Simulation summary

Within r2SCAN+rVV10, the cesium silver zinc sulfide CsAgZnS2 (Cmme) is found to have a mean Bader basin volume (Cs) of 36.1 Å³, a mean Bader basin volume (Ag) of 22.4 Å³, a mean Bader basin volume (Zn) of 12.7 Å³ and a mean Bader basin volume (S) of 28.5 Å³.
Within DFT (r2SCAN), Sc2Mg2Pd3 (R-3m) is found to have a mean Bader basin volume (Sc) of 11.4 Å³, a mean Bader basin volume (Mg) of 7.6 Å³ and a mean Bader basin volume (Pd) of 31.0 Å³.
MgPt2Cu (Cmmm) was studied in DFT (r2SCAN), where its mean Bader basin volume (Mg) equals 4.9 Å³, its mean Bader basin volume (Pt) equals 20.8 Å³ and its mean Bader basin volume (Cu) equals 10.9 Å³.
C26H18N4 (P-1) was studied in r2SCAN+rVV10, where its mean Bader basin volume (C) equals 9.8 Å³, its mean Bader basin volume (H) equals 6.4 Å³ and its mean Bader basin volume (N) equals 19.3 Å³.
the scandium chromium ruthenium carbide ScCrRu2C (P4/mmm) was studied in DFT (r2SCAN), where its mean Bader basin volume (Sc) equals 10.2 Å³, its mean Bader basin volume (Cr) equals 11.7 Å³, its mean Bader basin volume (Ru) equals 18.1 Å³ and its mean Bader basin volume (C) equals 8.6 Å³.
the titanium manganese silicide Ti6Mn5Si (Pmmn) was studied in DFT (r2SCAN), where its mean Bader basin volume (Ti) equals 10.3 Å³, its mean Bader basin volume (Mn) equals 16.6 Å³ and its mean Bader basin volume (Si) equals 20.0 Å³.
Within DFT (r2SCAN), the Sr-Ca-Au compound Sr2CaAu (Pnma) is found to have a mean Bader basin volume (Sr) of 28.3 Å³, a mean Bader basin volume (Ca) of 34.9 Å³ and a mean Bader basin volume (Au) of 62.2 Å³.
Within DFT (r2SCAN), the Mn-Pt-Zn compound MnPt5Zn4 (P4/mmm) is found to have a mean Bader basin volume (Mn) of 10.2 Å³, a mean Bader basin volume (Pt) of 18.4 Å³ and a mean Bader basin volume (Zn) of 10.1 Å³.
Sc3Pd7 (C2/m) was studied in DFT (r2SCAN), where its mean Bader basin volume (Sc) equals 10.1 Å³ and its mean Bader basin volume (Pd) equals 18.6 Å³.
the Y-Sc-Sn compound Y2Sc3Sn4 (P2_1/c) was studied in DFT (r2SCAN), where its mean Bader basin volume (Y) equals 17.9 Å³, its mean Bader basin volume (Sc) equals 12.9 Å³ and its mean Bader basin volume (Sn) equals 38.0 Å³.
NbS8P2 (Cmce) was studied in r2SCAN+rVV10, where its mean Bader basin volume (Nb) equals 12.1 Å³, its mean Bader basin volume (P) equals 10.2 Å³ and its mean Bader basin volume (S) equals 28.0 Å³.
Y4CoCu3 (Pmm2) was studied in DFT (r2SCAN), where its mean Bader basin volume (Y) equals 17.7 Å³, its mean Bader basin volume (Co) equals 25.2 Å³ and its mean Bader basin volume (Cu) equals 24.6 Å³.